PBEsol+DMFT gives V6CN2 [P312, trigonal] a maximum PM-phase persistent d-shell moment of 0.116 μB, a max. instantaneous d moment of 1.803 μB and a quasiparticle mass enhancement factor m*/mb of 1.274.
PBEsol+DMFT predicts that MnCo3Ga2 [P2/m, monoclinic] has a maximum PM-phase persistent d-shell moment of 3.427 μB and a max. instantaneous d moment of 3.610 μB.
PBEsol+DMFT gives SrLaCo2N2 [P-4m2, tetragonal] a maximum PM-phase persistent d-shell moment of 0.914 μB, a max. instantaneous d moment of 1.652 μB and a quasiparticle mass enhancement factor m*/mb of 2.806.
PBEsol+DMFT gives 3R-molybdenum ditelluride [R3m, rhombohedral] a maximum PM-phase persistent d-shell moment of 0.000 μB and a max. instantaneous d moment of 1.786 μB.
PBEsol+DMFT predicts that TaOsFeZn [Imm2, orthorhombic] has a maximum PM-phase persistent d-shell moment of 0.696 μB, a max. instantaneous d moment of 1.846 μB and a quasiparticle mass enhancement factor m*/mb of 1.535.
PBEsol+DMFT gives NbAuAl2 [P4/mmm, tetragonal] ((100) biaxial strain, ε = -1%) a maximum PM-phase persistent d-shell moment of 0.102 μB, a max. instantaneous d moment of 1.727 μB and a quasiparticle mass enhancement factor m*/mb of 1.097.
PBEsol+DMFT gives TaNb3CN3 [P4mm, tetragonal] a maximum PM-phase persistent d-shell moment of 0.096 μB, a max. instantaneous d moment of 1.633 μB and a quasiparticle mass enhancement factor m*/mb of 1.071.
PBEsol+DMFT predicts that W3Mn [Fm-3m] has a maximum PM-phase persistent d-shell moment of 1.217 μB, a max. instantaneous d moment of 2.294 μB and a quasiparticle mass enhancement factor m*/mb of 1.879.
PBEsol+DMFT predicts that Hf2TiNbN [P4/mmm, tetragonal] has a maximum PM-phase persistent d-shell moment of 0.127 μB, a max. instantaneous d moment of 1.768 μB and a quasiparticle mass enhancement factor m*/mb of 1.095.
PBEsol+DMFT predicts that LaCoRh [Imma, orthorhombic] (at the lattice parameters of LaIrRh) has a maximum PM-phase persistent d-shell moment of 0.782 μB, a max. instantaneous d moment of 1.639 μB and a quasiparticle mass enhancement factor m*/mb of 2.037.
PBEsol+DMFT gives TiO2 (titania) [Pmmn, orthorhombic] a maximum PM-phase persistent d-shell moment of 0.038 μB and a max. instantaneous d moment of 1.181 μB.
PBEsol+DMFT gives RbRhSe2 [R-3m, rhombohedral] a maximum PM-phase persistent d-shell moment of 0.039 μB and a max. instantaneous d moment of 1.168 μB.